First-principles data

Compound	Case	Method	Remark	Lattice constant [Å]	Change in the electrostatic potential step (vacuum above minus below) [mV]	Switchable 2D polarization (half the magnitude of the change in the vertical dipole per area) [pC/m]
a bilayer of GaSe-type GaInS2 (S-In-Ga-S from the bottom) on PtSe2 sliding from AbC AbbA to AbC BccB stacking	sites lettered from the bottom, anions in capitals, strained to a common lattice	rev-vdW-DF2	not checked against measurements	3.723	-75.5	0.334